[HSE06] P on In's site near the interface of pseudomorphic In0.5Ga0.5As on InP(001), 1.0 Å into the InP from interface 1, at a site bonded to 2 As + 2 P (remark: one site in one model; this method missed its lab check): Fermi contact term of the P-31 hyperfine interaction on the highest-spin-density atom, charge state -1 = 908.1 MHz